HSE gives Ga3AlInBi3Sb2 in P1 a formation energy per atom of -0.12 eV/atom. HSE gives Si6C4SnGe in Cm a formation energy per atom of 0.52 eV/atom. WC gives SnGe3S8 in C2 (remark: doubtful: it includes the strain energy of another functional's geometry) a formation energy per atom of -0.33 eV/atom. GGA-PBEsol predicts that Bi3AgSe6 in P-1 has a formation energy per atom of -0.20 eV/atom. r²SCAN gives BiGaS3 in P21/m a formation energy per atom of -0.53 eV/atom. PET-OMAD-S (machine-learned potential) gives Lu2B3C in Imm2 a formation energy per atom of -0.53 eV/atom. GGA-PBEsol gives CuIn in C2/m a formation energy per atom of 0.05 eV/atom. HSE predicts that HfZrIn in P63/mmc has a formation energy per atom of -0.23 eV/atom. SevenNet-l3i5 (machine-learned potential) gives Mg2RbBO3Br2 in R32 a formation energy per atom of -2.31 eV/atom. LDA predicts that NiGeSb in R-3m (remark: doubtful: it includes the strain energy of another functional's geometry) has a formation energy per atom of -0.16 eV/atom. vdW-DF-cx predicts that Te4AsP3Se2 in Cm has a formation energy per atom of 0.03 eV/atom. rSCAN gives SnC6Si in P3m1 (remark: doubtful: it includes the strain energy of another functional's geometry) a formation energy per atom of 1.02 eV/atom. GGA-PBEsol gives SrBO3 in P1 a formation energy per atom of -2.47 eV/atom. LDA gives RhNiLa2Ge6 in Amm2 (remark: doubtful: it includes the strain energy of another functional's geometry) a formation energy per atom of -0.75 eV/atom. GGA-PBEsol gives GaScMg in P63/mmc a formation energy per atom of -0.47 eV/atom. LDA predicts that In4AlP4Bi in Imm2 has a formation energy per atom of -0.19 eV/atom.